Computed values

Na6TeO6 in #148, ion: Na, by: vacancy, directions: 1 by a learned potential (on structures that it relaxed and DFT didn't) => diffusion barrier of sodium vacancies along the easiest route, computed with a machine-learning force field (MLFF) 0.38 eV